DFT results

At the AM05 level, Hᵢ⁰ in trigonal hafnium oxide Hf₆O (space group P3̄1c) (supercell size: 42 atoms) shows a density of electronic states g(E) within roughly 0.4 eV on either side of the Fermi level of 0.606 states/eV per atom.
At the PET-OMat-S (machine-learned potential) level, Cd_{Au} in rhombohedral potassium gold antimonide K₃Au₃Sb₂ (space group R3̄m) (sublattice concentration 1/12) shows a ΔE_sub of 0.48 eV.
According to PBE, the (110) B3 AlP surface (9.7 Å thick) has a surface energy per unit area of 0.90 J/m².
At the PBEsol level, the (110) cubic lithium silver telluride LiAgTe surface (space group F4̄3m) (9.2 Å thick) shows a surface energy per unit area of 0.30 J/m².
At the PBEsol level, P_{Ge} (site 1 of 2) in trigonal Si₃CGe₂ (space group P3m1) (sublattice concentration 1/8) shows a density of electronic states g(E) within roughly 0.4 eV on either side of the Fermi level of 0.181 states/eV per atom.
According to PBEsol, a two-dimensional crystal of Ga₃Te₂Se has an E_form of -0.37 eV per atom.
According to PBEsol, the (11-20) surface of Pb3SSeTe (space group P3m1) (10.9 Å film) has a computed direct gap Eg,dir of 0.826 eV.
According to optB86b-vdW, As_{Ge} in monoclinic GeSi₅ (space group P2/m) (sublattice concentration 1/4) has a computed maximum bandgap in the neighbourhood of the Fermi energy of 0.331 eV and a computed energy separation between the highest filled and lowest empty states of 0.000 eV.
At the PET-OMat-S (machine-learned potential) level, a neutral Se vacancy (site 2 of 3) in Zn2SSe (space group P3m1) (36-atom cell, from the pure elements) shows a defect formation enthalpy ΔHf of 3.35 eV.
Experiment gives HfC (phase not stated) a mean surface energy of 2.13 J/m² (1723 K, multiphase equilibrium). According to PET-OMAD-S+D3(BJ) (machine-learned potential), the (110) zinc-blende HfC surface (space group F4̄3m) (8.9 Å thick) has a surface energy per unit area of 2.43 J/m².
At the PBEsol level, orthorhombic In₂PBr (space group Pmn2₁) shows an a-axis length of 4.137 angstrom, a b of 4.565 angstrom, a unit cell dimension c of 11.28 angstrom, a volumetric mass density of 5.309 g/cm^3, an average nearest-neighbor distance of 2.628 angstrom and a minimum distance between any two atoms of 2.510 angstrom.
According to PBE, Ag_{Cu}⁰ in orthorhombic silver copper oxide AgCuO (space group Cmme) (24-atom cell, μi = μi(pure element)) has a defect formation enthalpy ΔHf of 0.61 eV.